Simulation summary

formula  symmetry  system  method  remark  result
elementary step cyclo[CH(SiCl₂)CHCHCHCH]* → cyclo[CH(SiCl)CHCHCHCH]* + Cl* on C54-type TiSi₂(131) with mixed Si/Ti termination (lattice setting a < b < c)  -  -  harmonic transition-state theory on r²SCAN+rVV10//rev-vdW-DF2  the same calculation in rev-vdW-DF2 missed its lab check on barriers; the saddle has no imaginary mode on a rigid slab; the barrier may be too low, as DFT didn't follow the whole path  log10 of the rate constant of the forward reaction in s⁻¹ at 200 °C 11.1; log10 of the rate constant of the forward reaction in s⁻¹ at 300 °C 11.4; log10 of the rate constant of the forward reaction in s⁻¹ at 400 °C 11.6; log10 of the reverse rate constant in s⁻¹ at 300 °C, per site at unit coverages 6.6
zinc-blende CdTe  F-43m  Cl on Te's site, charge +1  r2SCAN meta-GGA  -  average net Bader charge of 3 cadmium atoms at a distance of 2.9 Å from the defect centre 0.67 e; Bader atomic charge at a single Cd site (distance to defect centre: 3.0 Å) 0.67 e; average net Bader charge of 11 tellurium atoms at a distance of 4.6 Å from the defect centre -0.59 e
a 4-atom Ru cluster on bare rutile TiO2(110)  -  lowest form found, unreacted with the surface  rev-vdW-DF2  the same calculation in r2SCAN+rVV10 missed its lab check; the intact adatom is only metastable; depends on the slab's thickness  energy gain per atom on clustering of isolated adatoms (positive if clustering is favourable) 1.45 eV; energy to remove one atom from the cluster as an isolated adatom 2.44 eV
amorphous In-Ga oxide (In:Ga = 1:1)  -  O atom (neighbours In at 2.06 Å (which has 5 O), In at 2.06 Å (5 O), In at 2.11 Å (6 O); 2.77 Å from the defect) at an O vacancy (charge 0; the missing O was bonded to 3 In and 1 Ga; nearest metals Ga at 1.5 Å, In at 2.0 Å, In at 2.4 Å, In at 2.5 Å and Ga at 3.5 Å), 1 eV broadening, energy scale calibrated to ZnO's measured peak  r²SCAN with half a core hole  not checked against measurements; a learned potential made the glass  absolute height of the 1st of 3 peaks in the oxygen K-edge absorption spectrum 1.09 Mb; maximum cross-section σ_max of O K-edge absorption peak 2 of 3 0.73 Mb; oxygen K-edge X-ray absorption cross section at peak 3 of 3 0.41 Mb